Computed values

[DFT-r2SCAN] HfIr2Mn (Fm-3m), Ru on the Ir site, 1 out of 16: electronic density of states near the Fermi level (within about 0.4 eV) = 0.189 states/eV per atom, spin polarization P close to the Fermi level = 56.23 %, total magnetic moment per cell = 39.39 Bohr magnetons, largest atomic spin magnetic moment = 4.149 Bohr magnetons
[DFT-PBEsol] B2 CuPd (Pm-3m), Ga on the Cu site, x_Ga = 12.5%: electronic density of states near the Fermi level (within about 0.4 eV) = 0.482 states/eV per atom
[rSCAN] N6NbTi4Zr (P2/m), neutral missing Ti atom (site 2 of 2), supercell size: 24 atoms: electronic density of states near the Fermi level (within about 0.4 eV) = 0.349 states/eV per atom
[SG4] Co2Ni2Ge3Si5 (Cm), Fe substituting for Co (next to 4 Ge and 4 Si), 16.7% Fe: electronic density of states near the Fermi level (within about 0.4 eV) = 0.282 states/eV per atom
[optB88-vdW] Al3Ge2Mg3Pd (P-62m), As on the Ge site, x_As = 25%: electronic density of states near the Fermi level (within about 0.4 eV) = 0.235 states/eV per atom
[DFT-r2SCAN] LaPtAs (P63/mmc), neutral Pt-on-As antisite, 36-atom cell: electronic density of states near the Fermi level (within about 0.4 eV) = 0.282 states/eV per atom
[r2SCAN+SOC] Cu3Au-type Ir3V: electronic density of states near the Fermi level (within about 0.4 eV) = 0.613 states/eV per atom
[DFT-PBEsol] C2MnY (P6_3/mmc), neutral missing C atom, supercell size: 32 atoms (remark: doubtful: the cell isn't fully relaxed): electronic density of states near the Fermi level (within about 0.4 eV) = 0.568 states/eV per atom, spin polarization P close to the Fermi level = 9.77 %, total magnetic moment per cell = 12.92 Bohr magnetons, largest atomic spin magnetic moment = 2.055 Bohr magnetons
[DFT-PBEsol] fluorite O2U (remark: doubtful): electronic density of states near the Fermi level (within about 0.4 eV) = 1.475 states/eV per atom, spin polarization P close to the Fermi level = 85.39 %
[DFT-HSE06] CoHf3Sb2Ti3 (P-62m): electronic density of states near the Fermi level (within about 0.4 eV) = 0.551 states/eV per atom
[DFT-r2SCAN] Ruddlesden–Popper Cr3O10Sr4, N on the O site (site 2 of 4), x_N = 5% (remark: not the ground state): electronic density of states near the Fermi level (within about 0.4 eV) = 0.343 states/eV per atom, largest atomic spin magnetic moment = 1.935 Bohr magnetons
[DFT-r2SCAN] Cs2I6Ta (Fm-3m), S on the I site, 1 out of 24: electronic density of states near the Fermi level (within about 0.4 eV) = 0.665 states/eV per atom